We ran HSEsol on Sc3Sn (space group P63/mmc, no. 194) and found that its volume per atom is 22.2 Å^3/atom. When Be2Zn3CdSe2Te4 (space group C2) is calculated with DD-r²SCANH, the computed energy band gap is 2.51 eV.